{"formula": "rocksalt silver bromide", "xc": "hybrid DFT (HSE06)", "calculated band gap [eV]": 2.03, "expt.": "band gap = 2.71 eV (indirect)"}
{"formula": "ScPd2Zn10", "sg": "#69", "xc": "DFT (r2SCAN)", "interband ε2 (3 eV)": 17, "interband ε2 (5 eV)": 4.8}
{"formula": "Mg7InGa5", "sg": "#44", "xc": "DFT (r2SCAN)", "elastic constant (C44) [GPa]": 19.2, "elastic constant (C55) [GPa]": 14.7, "elastic constant (C66) [GPa]": 13.1}
{"formula": "Ti2CuB2", "sg": "#65", "xc": "DFT (r2SCAN)", "mean interband ε2 from 800 to 2500 nm": 24}
{"formula": "HfSeS", "sg": "P21/m", "xc": "r2SCAN+rVV10", "hydrostatic bulk modulus [GPa]": 27.3}
{"formula": "LiNd2RhO6", "sg": "#14", "xc": "DFT (r2SCAN)", "volume [Å³/atom]": 11.9}
{"formula": "NiAl2", "sg": "I4/mcm", "xc": "DFT (r2SCAN)", "resistivity times mean free path along worst axis [×10⁻¹⁶ Ω m²]": 15.4}
{"formula": "MgGe4V2O12", "sg": "P1", "xc": "r2SCAN+U", "mean electron mass [m_e]": 14.00}
{"formula": "NaPF6·H2O", "sg": "#52", "xc": "r2SCAN shifted to the HSE06 gap", "refractive index at long wavelengths": 1.35, "electronic permittivity": 1.81, "refractive index at 589 nm": 1.35, "birefringence at long wavelengths": 0.018, "birefringence at 589 nm": 0.018, "Abbe number": 130}
{"formula": "SrCu5Ga7", "sg": "#44", "xc": "DFT (r2SCAN)", "permittivity at 633 nm (ε1)": -16, "permittivity at 633 nm (ε2)": 33}
{"formula": "MoGe2", "sg": "Pnma", "xc": "DFT (r2SCAN)", "mean Bader basin volume (Mo) [Å³]": 15.3, "mean Bader basin volume (Ge) [Å³]": 15.9}
{"formula": "Sc8GeSe4S3", "sg": "#166", "xc": "DFT (r2SCAN)", "unscreened plasma energy of free electrons [eV]": 3.71, "least unscreened plasma energy over polarisations [eV]": 2.88, "lowest plasmon [eV]": 18.63, "sunlight absorbed by an opaque piece [%]": 51, "daylight through a 10 nm film [%]": 54, "width of hyperbolic range [eV]": 0.14}
{"formula": "RbCdF3", "sg": "R-3c", "xc": "DFT (r2SCAN)", "mean Bader basin volume (Rb) [Å³]": 25.3, "mean Bader basin volume (Cd) [Å³]": 13.8, "mean Bader basin volume (F) [Å³]": 15.5}
{"formula": "TiMnRuGe", "sg": "I-4m2", "xc": "DFT (r2SCAN)", "shear modulus [GPa]": 61.4, "Young's modulus [GPa]": 164, "Poisson ratio": 0.34, "density [g/cm³]": 8.18, "hydrostatic bulk modulus [GPa]": 169, "universal anisotropy index": 2.6}
{"formula": "Mn2Co2GaGe", "sg": "Pmc21", "xc": "DFT (r2SCAN)", "mean Bader charge (Mn) [e]": 0.57, "mean Bader charge (Co) [e]": -0.36, "mean Bader charge (Ga) [e]": -0.06, "mean Bader charge (Ge) [e]": -0.35}
{"formula": "C8H24Cl2N2Si4", "sg": "#14", "xc": "r2SCAN+rVV10", "volume [Å³/atom]": 10.7}
{"formula": "K2HgGeBr6", "sg": "#146", "xc": "r2SCAN+rVV10", "field gradient Vzz (Ge) [×10²¹ V/m²]": 0.46, "field gradient's asymmetry (Ge)": 0.00, "quadrupole coupling size (Ge) [MHz]": 2.16, "highest NQR line (Ge) [MHz]": 0.360}
{"formula": "CaAuSi", "sg": "Pnma", "xc": "DFT (r2SCAN)", "plasma frequency [eV]": 4.13, "rms Fermi velocity [×10⁵ m/s]": 5.79, "resistivity times mean free path [×10⁻¹⁶ Ω m²]": 17.8, "lowest plasma frequency [eV]": 3.26, "highest plasma frequency [eV]": 5.06, "resistivity times mean free path along best axis [×10⁻¹⁶ Ω m²]": 11.4}
{"formula": "Sr3LaPd4", "sg": "#123", "xc": "DFT (r2SCAN)", "bulk modulus [GPa]": 49}
{"formula": "Ba2TmCu3O6", "sg": "P4/mmm", "xc": "r2SCAN+U", "remark": "4f levels left out", "energy above hull [meV/atom]": 0.0, "density [g/cm³]": 6.96, "net moment without 4f moments [μB per formula unit]": 0.00}
{"formula": "BaCuGa", "sg": "#2", "xc": "r2SCAN+rVV10", "states at the Fermi level [per eV per atom]": 0.51}
{"formula": "Hf3Ru3GeSi2", "sg": "#189", "xc": "DFT (r2SCAN)", "states at the Fermi level [per eV per atom]": 0.38}
{"formula": "LuCr4Am3O12", "sg": "Pm", "xc": "hybrid DFT (HSE06)", "calculated least direct gap [eV]": 3.12}
{"formula": "YMgPt2Ga2", "sg": "#164", "xc": "DFT (r2SCAN)", "interband ε2 (3 eV)": 9.7, "interband ε2 (5 eV)": 6.9}
{"formula": "AuBe5-type UPt5", "xc": "DFT (r2SCAN)", "states at Fermi level with spin-orbit coupling [per eV per atom]": 0.76}
{"formula": "W2Ni3Si", "sg": "P63/mmc", "xc": "DFT (r2SCAN)", "shear modulus [GPa]": 160, "Young's modulus [GPa]": 405, "Poisson ratio": 0.27, "density [g/cm³]": 13.2, "hydrostatic bulk modulus [GPa]": 287, "universal anisotropy index": 0.02}
{"formula": "BiTa3O9", "sg": "#11", "xc": "hybrid DFT (HSE06)", "calculated band gap [eV]": 4.29}
{"formula": "ZrSnSi2O7", "sg": "#5", "xc": "DFT (r2SCAN)", "mean electron mass [m_e]": 1.40}
{"formula": "YPd5P2", "sg": "Immm", "xc": "DFT (r2SCAN)", "permittivity at 633 nm (ε1)": -3.1, "permittivity at 633 nm (ε2)": 14}
{"formula": "TmPdSn", "sg": "#62", "xc": "DFT (r2SCAN)", "colour CIELAB (L*)": 74, "colour CIELAB (a*)": 2, "colour CIELAB (b*)": 10, "colour CIELAB (C*)": 10}
{"formula": "cobalt hureaulite (Co5(HPO4)2(PO4)2·4H2O)", "xc": "r2SCAN+U", "net moment [μB/atom]": 0.08}
{"formula": "AsPS4", "sg": "#2", "xc": "hybrid DFT (HSE06)", "calculated least direct gap [eV]": 3.11, "calculated band gap with spin-orbit coupling [eV]": 3.10}